First-principles data

Compound  Symmetry  Case  Functional  Result  expt.
Al₄SiGe₃P₄  Cm  +2% (001) biaxial strain  r2SCAN meta-GGA  calculated band gap 0.66 eV  -
MgBe₄Se₄Te  Imm2  -  PET-OMat-S (machine-learned potential)  volume 20.1 Å³/atom  -
Ru2NiAl3  Cmmm  -  HSE06 hybrid DFT  volume 12.7 Å³/atom  -
La₆N₄SeS  C2/m  -  vdW-DF3-opt1  density of states within about 0.4 eV of the Fermi level 0.239 states/eV per atom  -
GaRhEu  P4/nmm  -  HSE06 hybrid DFT  volume 23.3 Å³/atom  -
Ta₂Sr₂O₇  Cmcm  under an applied pressure of 15 GPa  r2SCAN meta-GGA  calculated band gap 3.29 eV  Ta2Sr2O7 (Cmcm) at ambient pressure: band gap = 4.5 eV
NbTiCAs  P-6m2  -  HSE06 hybrid DFT  volume 13.5 Å³/atom  -
FeB-type HfSi  -  -  r2SCAN+SOC  density of states within about 0.2 eV of the Fermi level 0.186 states/eV per atom; energy relative to the Cmcm structure -4.08 meV/atom  -